r2SCAN on HSE06 geometries gives the H_i-S_O complex in m-hafnium(IV) oxide (charge 0, spin 1/2, on the O site with 3 Hf at a mean 2.08 Å, about C1 symmetry, nucleus: Hf with 6 O at 2.05 to 2.26 Å, 1 H at 2.36 Å and 1 S at 2.57 Å, 2.36 Å from the atom with the most spin) (remark: this charge is never the stable one; the isotropic part lacks core polarization) an isotropic hyperfine coupling constant of ¹⁷⁷Hf of -8.75 MHz and an axial part (A∥ − A_iso)/2 of the ¹⁷⁷Hf hyperfine tensor of -0.68 MHz.